Computed values

rVV10 run on SnSe₅ in C2/m, monoclinic finished: calculated ε(lowest unoccupied) − ε(highest occupied) = 0.069 eV
r²SCAN+rVV10 run on MnFe₉CoPt in P4mm, tetragonal finished: DOS near EF (about ±0.4 eV) = 0.585 states/eV per atom, spin polarization P close to the Fermi level = -52.80 %, largest on-site spin moment = 3.343 Bohr magnetons
PBEsol run on Ni3AgAl4 in P4/mmm, (110) surface, 6.1 Å film finished: work function Φ = 4.77 eV
GAM run on Zr₅Si₃N in P3̄1m, trigonal finished: DOS near EF (about ±0.4 eV) = 0.435 states/eV per atom
r2SCAN run on Mn3Fe, (0001) film, about 12 Å thick ({0001} on the underlying hexagonal axes), with Co for the outermost Fe finished: work function Φ = 4.97 eV
PET-OMat-S (machine-learned potential) run on ordered In₀.₁₂₅Ga₀.₅Al₀.₃₇₅P in P4̄2m, tetragonal, Ge_{P} defect (next to 1 Al, 2 Ga and 1 In), 1 in 16 finished: ΔE_sub = 1.59 eV
r2SCAN run on La₂YGaN in P4/mmm, tetragonal, neutral Ga_{La} defect, 30-atom cell finished: DOS near EF (about ±0.4 eV) = 0.564 states/eV per atom
revTPSS run on stannite-type Cu₂HgSnTe₄ finished: calculated ε(lowest unoccupied) − ε(highest occupied) = 0.000 eV